Calculated properties

| Crystal | Symmetry | Case | Theory | Remark | Result |
|---|---|---|---|---|---|
| α-cristobalite SiO2(101) with 2.4 OSiMe3 and 2.4 OH per nm² | - | intact adsorbed N2H4, coverage 0.61 per nm² | r²SCAN on r²SCAN+rVV10 geometries | one of several forms of this termination | ΔVL on adsorption with respect to the adsorbate-free substrate -0.03 eV |
| a-In–Ga–Zn–O with cation ratio In:Ga:Zn = 10:1:1 | - | O atom (bonded to 3 In and 1 Zn; 2.79 Å from the defect) at an O vacancy holding one H (charge +1; as H on metal; the missing O was bonded to 4 In; nearest metals In at 2.0 Å, In at 2.5 Å, In at 2.6 Å, In at 3.4 Å and In at 4.2 Å) | r²SCAN | not checked against measurements; a learned potential made the glass; without the cell's charged background, about 0.2 eV higher per unit of positive charge; with the core hole its sign may differ | initial-state ΔBE(O 1s) vs. the O mean in the defect-free film 0.37 eV; ΔE_B(O 1s, initial state) with respect to the same site in the defect-free cell 0.07 eV |
| aqueous conversion of [WO3(C2H4O2)(H2O)]²⁻ (distorted octahedral, singlet, ligand bound by 2 alcohol O) to [WO3(C2H4O2)]²⁻ (trigonal bipyramidal, singlet, ligand bound by 2 alcohol O) | - | balanced by liquid water; ligand, in any protonation state: ethylene glycol | PBE0-D3(BJ)/SMD//B3LYP-D4 with no outer waters | not checked against measurements | standard-state Gibbs free energy change (25 °C) -17.8 kJ/mol |
| the gas-phase protolysis BCl(OCH3)2 + CH3OH → B(OCH3)3 + HCl | - | - | transition-state theory with Eckart tunneling on PW6B95-D3(BJ)//ωB97X-D3(BJ) | the same calculation in ωB97M-V missed its lab check on rates | log10 k at 100 °C (high-pressure limit, k in cm³ molecule⁻¹ s⁻¹) -19.2; log10 k at 200 °C (high-pressure limit, k in cm³ molecule⁻¹ s⁻¹) -18.3; log10 k at 300 °C (high-pressure limit, k in cm³ molecule⁻¹ s⁻¹) -17.7; log10 k at 400 °C (high-pressure limit, k in cm³ molecule⁻¹ s⁻¹) -17.2 |
| the first transition state in the aqueous cleavage of the Si-O bond of SiF3-OSi(OH)3 (a cluster model of SiO2) by F⁻ | - | 1 further explicit water, etchant at 1 mol/L, associative path; at this point: Si-F forms | ωB97M-V/SMD//B3LYP-D4 | - | Wiberg bond index (WBI) for the Si-O bond to the departing group 0.80; q_IAO(central Si) 2.12 e; net atomic charge of the leaving O from IAO population analysis -1.02 e; forming-bond Si–F Wiberg index 0.07 |
| bilayer of WSiGeN4 (N-Si-N-W-N-Ge-N from the bottom) on MoSi2N4 sliding from AbBcBbA BcCaCcB to AbBcBbA CaAbAaC stacking | - | site letters run upward, cations lowercase and anions uppercase, layers constrained to equal in-plane lattice constants | HSE06-D3(BJ) on r²SCAN+rVV10 geometries | not checked against measurements | change in the potential step ΔV = V(vacuum above) − V(vacuum below) -284.3 mV; magnitude of ΔP_2D/2 on switching (out-of-plane dipole per unit area) 1.259 pC/m |
| aqueous-phase reaction AlF2(H2O)-NHAl(OH)2(H2O) + H2O2 breaking the Al-N bond but not the O-O bond of H2O2 (cluster model of AlN) | - | 3 additional explicit waters, etchant concentration 1 mol/L, via initial coordination of the entering group to the metal | LC-ωPBE-D3(BJ)/SMD//B3LYP-D4 | this method missed its lab check; the metal has fewer neighbors than in many solids, so may react far more easily than its film; the metal may hold too few waters; ωB97M-V's barriers on metals are below measured ones; forms with a further bridge, which can be much lower, were left out | Gibbs energy of activation at 25 °C taken as the largest increase from the reactants or any preceding minimum 64.6 kJ/mol; lg(k/s⁻¹) per bond from Eyring theory at 25 °C and c(etchant) = 1 mol/L 1.5 |
| amorphous In-Ga-Zn oxide (In:Ga:Zn = 2:1:3) | - | O atom (bonded to 1 In, 1 Ga and 1 Zn; 3.98 Å from the defect) at an O vacancy holding one H (charge -1; as H on metal; the missing O was bonded to 1 In and 2 Zn; nearest metals Zn at 1.2 Å, In at 1.8 Å, Zn at 2.0 Å, Zn at 3.2 Å and Zn at 3.3 Å) | LAK on r²SCAN geometries | such values missed their lab check; a learned potential made the glass; it may ionize in a larger cell; metals trap two of the electrons, and in HSE06 such forms are almost never as stable as charge +1 | C_Q (e²qQ/h) of ¹⁷O 4.88 MHz |
| 4H-SiC | - | interstitial rhodium, 4H polytype, charge state +3 | r²SCAN | such values missed their lab check; the frozen core may make Si's shifts 10 to 20% too large | average change in silicon 2p binding energy from its perfect-crystal value for 3 atoms 2.2 Å from the defect center (initial-state approximation) 2.16 eV; average change in silicon 2p binding energy from its perfect-crystal value for 3 atoms 2.7 Å from the defect center (initial-state approximation) 1.42 eV; average change in silicon 2p binding energy from its perfect-crystal value for 3 atoms 3.6 Å from the defect center (initial-state approximation) 1.13 eV |
| hydroxylated (-111) face of monoclinic-phase HfO2 with singly coordinated OH at 2.3 nm⁻² and bridging OH at 2.3 nm⁻² | - | band of the torsion of OH bonded to Hf (mixed with the motion of the slab's own bonds; one mode per cell) at the reacting site before the step O-H* + TiCl4 → O-TiCl3* + HCl, supercell cross-section 1.3 nm² | r²SCAN+rVV10 | less sure, as it couples to atoms that were held | portion of the band attributable to the stated motion 63 % |
| beta-Ga2O3 | C2/m, monoclinic | pair made of carbon substituting for oxygen and hafnium substituting for gallium, charge -1, on the Ga site with 6 O at 1.94 to 2.08 Å and the O site with 4 Ga at 1.87 to 2.08 Å, atom: Hf with 5 O at 2.00 to 2.25 Å and 1 C at 2.10 Å, part of the defect | r²SCAN ΔSCF | such values missed their lab check, which had only other elements; the frozen core may make Hf's shifts 10 to 20% too large | Hf 4f core-level shift with respect to Hf_Ga in the +1 charge state -1.89 eV; initial-state term of ΔE_B(Hf 4f) (reference: Hf on the Ga site, defect charge +1) -1.63 eV; final-state component of the Hf 4f CLS (vs. Hf_Ga with q = +1) -0.26 eV |
| gaseous NbOCl2 | - | name: dichlorooxoniobium | binary-encounter-Bethe (BEB) theory on G0W0 levels//ωB97X-D3(BJ) | not checked against measurements | maximum of the total ionization cross section σ_ion(E) for electron collisions 12.5 Å²; incident electron energy at maximum ionization cross section 75 eV |
| IrAl | Pm-3m, cubic | sodium diffusion via vacancies, substituting for Ir, as a complex with a vacant Ir site | r²SCAN | not checked against measurements; the ideal crystal is unstable in this method; an upper bound; activation energies built on it missed their lab check | 3D migration barrier 5.09 eV; maximum saddle-point energy of the dopant-moving jumps, with the lowest dopant–vacancy pair as zero 1.92 eV |
| monoclinic ZrO2 | P21/c | C on O's site next to Mg on Zr's site, charge -1, spin 1/2, on the O site with 3 Zr at a mean 2.09 Å, about C1 symmetry, nucleus: O with 3 Zr at 2.04 to 2.13 Å, 2.81 Å from the atom with the most spin | r²SCAN on HSE06 geometries | this charge is never the stable one; the sign means little, as η is near 1 | C_Q(¹⁷O) 0.74 MHz |
| an O vacancy in amorphous In-Ga oxide (In:Ga = 1:5) | - | mean over sites | HSE06 | a learned potential made the glass; not checked against measurements; the RPA puts such levels lower in energy | transition level (2+/0) below E_c 0.11 eV |
| MoP | P-6m2, hexagonal | rhodium diffusion via vacancies, P-site species + V_P pair, chemical-potential range cut off by elemental precipitation or spontaneous vacancies, stability against other compounds not imposed | optB86b-vdW on r²SCAN geometries | the same calculation in r2SCAN missed its lab check; an upper bound; diffusion in real samples may be far faster | Mo-rich activation energy for diffusion via equilibrium vacancies 3.29 eV; P-rich activation energy for diffusion via equilibrium vacancies 4.66 eV |
| O interstitial near the amorphous Al2O3/amorphous InGa3Zn2O8 interface | - | 5.8 Å deep into amorphous InGa3Zn2O8 (interface 1), Q = +2 bonded to 1 O, Q = -2 bonded to 1 Ga + 2 In + 1 Zn | HSE06 | one site in one model; shallow levels aren't counted; the defect moves or rebonds away from this site; its depth differs with its charge | stable defect charge at E_F − E_V = 0, with E_V that of a-InGa3Zn2O8 2 e; stable charge state at the CBM of amorphous InGa3Zn2O8 -2 e |
| Al vacancy near the interface of SiO2 on the polar faces of Al0.25Ga0.75N | - | 5.8 Å from interface 1 toward the Al0.25Ga0.75N bulk, metal-polar (0001) Al0.25Ga0.75N/SiO2 boundary, bonds to 4 N | HSE06 | one site in one model; the defect moves or rebonds away from this site | total spin magnetisation in charge state +4 1 Bohr magnetons; smallest N-N interatomic distance across the vacant site (charge state +4) 1.26 Å; largest Hirshfeld-projected spin on any one atom, an N atom, charge state +4 0.75 Bohr magnetons |
| bcc-W Σ5 (001) twist grain boundary containing Si | - | segregant areal density 1.0 nm^-2 | GGA-PBEsol | the same calculation in r2SCAN missed its lab check | segregation energy at the most stable site, relative to the most stable site in bulk W (negative = bound) -1.41 eV |
| Nb | Im-3m, cubic | interstitial fluorine, lowest-energy site, F coordinated by 6 Nb, relative to gas-phase F2 | r²SCAN+rVV10 on rescaled r²SCAN geometries | not checked against measurements | solution energy E_sol excluding zero-point energy -2.41 eV; zero-point-corrected dissolution energy (zero-point term from r²SCAN) -2.38 eV |
| (10-10) face of beta-Si3N4, initially pristine, after hydrogen adsorption to a coverage of 9.1 atoms per nm² | - | 1.32 nm^2 surface supercell | r²SCAN+rVV10 | a rebuilt layer, which a real surface needn't reach | n_bb,broken per simulation cell 3 |
| c-BN | - | pair made of beryllium substituting for boron and a nitrogen monovacancy, charge +1, spin 1/2, about C3v symmetry, nucleus: B with 4 N at 1.55 to 1.57 Å, 2.57 Å from the atom with the most spin, mean of 3 alike, the lower in isotropic coupling's size of 2 such | PBEsol on HSE06 geometries | the sign means little, as η is near 1 | ¹¹B quadrupolar coupling constant C_Q 0.31 MHz |
| a free-standing (101) film of 3 cation layers cut from tetragonal (P42/nmc) Hf0.5Zr0.5O2 | - | indexed on a 3.6 × 3.6 × 5.2 Å cell, Hf and Zr in alternate planes, with 4 H2O taken up on each face per 45 Å² cell | PBEsol on r²SCAN+rVV10 geometries | the same calculation in r2SCAN+rVV10 missed its lab check; the bare film is only metastable; it may have no barrier to the lower form; only metastable | binding energy per adsorbed H2O relative to the pristine film (negative for favorable binding) -1.094 eV |
| amidinate ligand loss Al(Me-amd)(C2H5)* → Al(C2H5)* + Me-amd* on mixed Al/Ru-terminated RuAl(110) | - | Me-amd: N,N'-dimethylacetamidinate | RPBE//rev-vdW-DF2 | this method puts whole depositions too far uphill | ΔE of reaction with adsorbates at infinite separation -0.21 eV |
| O interstitial near the amorphous HfO2/amorphous In3GaZn2O8 interface | - | 5.4 Å deep in the amorphous In3GaZn2O8 measured from interface #2, number of bonds: 2 to O for charge +2 e, 2 to In and 1 to Zn for charge -2 e | r²SCAN | one site in one model; the glass itself may hold the carrier; includes a wider rearrangement of the stack; the defect moves or rebonds away from this site; not converged with the cell's size; its depth differs with its charge; the same calculation in HSE06 missed its lab check | E(0/-2) − E_V, with E_V of amorphous In3GaZn2O8 0.36 eV |
| TiSi2 | Fddd | Ir migration by the vacancy mechanism, on Ti's site, paired with a vacancy of Ti, axes a < b < c, rich limits set by the pure elements or spontaneous vacancies, ignoring other compounds | optB86b-vdW on r²SCAN geometries | the same calculation in r2SCAN missed its lab check; an upper bound; diffusion in real samples may be far faster | Ti-rich activation energy for diffusion via equilibrium vacancies 7.45 eV; Si-rich activation energy for diffusion via equilibrium vacancies 5.80 eV |
| bare (101) surface of anatase TiO2 | - | ordered monolayer of C6H6O (R-OH → RO* + H*, R = phenyl, H* on a surface anion) | r²SCAN+rVV10 on rev-vdW-DF2 geometries | not checked against measurements; a small difference, which magnifies errors | differential reaction energy per molecule from 2.58 to 3.45 molecules/nm² (negative = favorable) -1.5 eV; differential reaction energy per molecule from 3.45 to 5.17 molecules/nm² (negative = favorable) -0.8 eV |
| amorphous Ga-Zn oxide (Ga:Zn = 5:1) | - | Ga atom (bonded to 4 O; 3.61 Å from the defect) at an O vacancy holding one H (charge -1; as H on metal; the missing O was bonded to 3 Ga; nearest metals Ga at 1.6 Å, Ga at 2.1 Å, Ga at 2.2 Å, Zn at 3.2 Å and Ga at 3.6 Å) | r²SCAN | not checked against measurements; a learned potential made the glass; metals trap two of the electrons; without the cell's charged background, about 0.2 eV higher per unit of positive charge; with the core hole its sign may differ | initial-state ΔBE(Ga 1s) vs. the Ga mean in the defect-free film 0.12 eV; ΔE_B(Ga 1s, initial state) with respect to the same site in the defect-free cell -0.14 eV |
| gaseous Ti(NHMe)(NMe2)3⁺ | - | doublet, cation of: tris(dimethylamido)(methylamido)titanium | ωB97X-D3(BJ) | - | shortest centre–ligand Ti–N bond distance 1.846 Å; max. central atom-ligand distance d(Ti-N) 2.119 Å; θ_min(N–Ti–N) 103 degrees; largest N–Ti–N bond angle 115 degrees |
| bare TiN(100) surface | - | C atom (in CH3; bonded to 3 H, and to Ti of the surface) of the adsorbed product of the step AlMe3 → AlMe2* + Me*, surface coverage 0.86 nm⁻² | r²SCAN ΔSCF on r²SCAN+rVV10 geometries | its lab check passed, but had no case like this; the program warned about the relaxation's electronic state; the product may have lower forms | binding energy of the C 1s photoemission line (zero at the Fermi level, calibrated using one measured line) 283.07 eV |
| reaction Hf(CH3NCH2)(N(CH3)2)3* → Hf(N(CH3)2)3* + CH3NCH2* on Si-terminated HfSi(210) (axes b < c < a) | - | - | rev-vdW-DF2 | - | d_TS(Hf-N), breaking bond 3.58 Å; magnitude of the imaginary vibrational wavenumber at the saddle point, slab kept rigid 42 cm^-1; transition-state net Bader charge of the adsorbate -0.86 e; zero-point energy correction to the forward activation energy -0.04 eV |
| MgAl2O4 spinel | Fd-3m, cubic | tungsten substituting for aluminum, growth conditions chosen to minimise the dopant's formation energy, chemical potentials of 0 eV (W) and -3.42 eV (Al) referenced to the elements | r²SCAN with HSE06 band edges | not checked against measurements | E_form at the VBM (q = +2) -4.44 eV; E_form at the VBM (q = +1) -1.49 eV; E_form at the VBM (q = 0) 2.56 eV; E_form at the VBM (q = -1) 9.25 eV; E_form at the VBM (q = -2) 16.59 eV; formation energy ΔE_f with the Fermi level at the center of the bandgap 2.10 eV |